Computed values

ωB97X-D3(BJ) predicts that the gas-phase conversion of TaF5 to Ta(SiCl3)F4 via silylation by Si2Cl6 with release of SiCl3F has a length of the newly formed Ta–Si bond in the first product of 2.61 Å, a Mayer bond order of the first product's new tantalum–silicon bond of 0.89, a partial atomic charge (Hirshfeld) on Ta in product 1 of 0.84 e, a length of the newly formed Si–F bond in the second product of 1.58 Å, a Mayer bond index for the Si-F bond formed in the second product of 1.18 and a Hirshfeld charge of the silicon atom in the second product of 0.42 e.